{"compound": "tetragonal AlPd2Hf", "space_group": "P4/mmm, #123", "method": "HSE06", "remark": "doubtful: it includes the strain energy of another functional's geometry", "relative total energy (Fm-3m phase taken as zero) [meV per atom]": 102.0}
{"compound": "orthorhombic IrRuSc2", "space_group": "Cmmm, #65", "method": "PBEsol", "remark": "doubtful: it relaxed to a cell whose proportions differ from the given one's by over 8%", "DOS within ~0.4 eV of EF [states/eV per atom]": 0.523}
{"compound": "rhombohedral RuLaBa2O6", "space_group": "R-3, #148", "method": "PBEsol", "remark": "not the ground state", "enthalpy of formation [eV atom⁻¹]": -2.46}
{"compound": "tetragonal ZnRh2Mo", "space_group": "P4/mmm, #123", "method": "vdW-DF2", "c13 [GPa]": 120.0, "c33 [GPa]": 204.8, "c44 [GPa]": 87.67, "Hill-averaged Poisson ratio": 0.292, "longitudinal wave speed cL in a polycrystal [km/s]": 5.189, "polycrystalline transverse sound velocity [km/s]": 2.812}
{"compound": "tetragonal AuAgPt2Zr8", "space_group": "I4/mmm, #139", "system": "-1.6% biaxial strain in the (100) plane", "method": "EAM (force field)", "V/N [Å3/atom]": 21.1}
{"compound": "Al2Te3", "space_group": "Cc", "system": "at 1 GPa", "method": "r2SCAN", "lowest zone-centre optic mode frequency (negative when imaginary) [cm^-1]": 46.12, "direction-averaged optical dielectric constant": 7.312, "polarization-averaged long-wavelength refractive index": 2.704}
{"compound": "Ba2P", "space_group": "I41/amd", "method": "GAM", "computed Eg [eV]": 0.00}
{"compound": "cubic AlCuPtIr", "space_group": "F-43m, #216", "method": "r2SCAN", "a [Å]": 5.985, "crystal density [g/cm³]": 14.80, "avg. NN distance rNN [Å]": 2.592}
{"compound": "wurtzite ZnS", "system": "-1% biaxial strain in the (10-10) plane", "method": "PBEsol+D3", "E_strained − E_unstrained [meV per atom]": 1.967, "⟨σ∥⟩ (tension positive) [GPa]": -1.549}
{"compound": "triclinic GaInMgTe2S2", "space_group": "P1, #1", "method": "PBEsol", "enthalpy of formation [eV atom⁻¹]": -0.64}
{"compound": "ZrNbAs", "space_group": "I4/mmm", "system": "+1.6% biaxial strain in the (001) plane", "method": "r2SCAN", "lowest zone-centre optic mode frequency (negative when imaginary) [cm^-1]": 106.6}
{"compound": "monoclinic HgPb2S3", "space_group": "C2/m, #12", "method": "PBEsol", "remark": "doubtful", "direction-averaged optical dielectric constant": 16.19, "polarization-averaged long-wavelength refractive index": 4.024}
{"compound": "monoclinic GaNa4ICl4", "space_group": "C2/m, #12", "method": "DD-r2SCANH", "computed Eg [eV]": 6.09}
{"compound": "rhombohedral InZr2S", "space_group": "R3m, #160", "method": "HSE06", "computed Eg [eV]": 0.00}
{"compound": "triclinic GaScAg2SSe3", "space_group": "P1, #1", "method": "PBEsol", "remark": "doubtful", "electron effective mass [m_e]": 0.31}
{"compound": "AlIn2GaO6", "space_group": "P-6m2", "method": "PBEsol", "enthalpy of formation [eV atom⁻¹]": -2.06}
{"compound": "rhombohedral ZnMg4S3Se2", "space_group": "R3m, #160", "method": "PBEsol", "remark": "without LO-TO splitting", "ω_max(Γ) [cm^-1]": 393}
{"compound": "tetragonal Na2PH", "space_group": "I4mm, #107", "method": "PBEsol", "V/N [Å3/atom]": 20.0}
{"compound": "monoclinic PtBa4P", "space_group": "P2/m, #10", "method": "r2SCAN+SOC", "V/N [Å3/atom]": 48.8}
{"compound": "monoclinic Zr2TiHfS6Se2", "space_group": "Cm, #8", "method": "r2SCAN+D3(BJ)", "V/N [Å3/atom]": 22.5}
{"compound": "tetragonal InPtAu2", "space_group": "I4/mmm, #139", "method": "PET-MAD-S 1.6 (machine-learned potential)", "compression modulus [GPa]": 128}
{"compound": "orthorhombic PtRhRuMo", "space_group": "Pmmm, #47", "method": "r2SCAN+SOC", "enthalpy of formation [eV atom⁻¹]": -0.18}
{"compound": "rhombohedral ZnHgCd2S4", "space_group": "R3m, #160", "system": "+1% uniaxial strain along [1-100]", "method": "GW (G0W0 from r2SCAN)", "computed smallest valence-to-conduction band gap at the same k-point [eV]": 1.463}
{"compound": "tetragonal Zn2AgZr3", "space_group": "P4/mmm, #123", "system": "-0.8% biaxial strain in the (001) plane", "method": "HSE06", "DOS within ~0.2 eV of EF [states/eV per atom]": 0.469, "E_strained − E_unstrained [meV per atom]": 0.545, "⟨σ∥⟩ (tension positive) [GPa]": -0.749}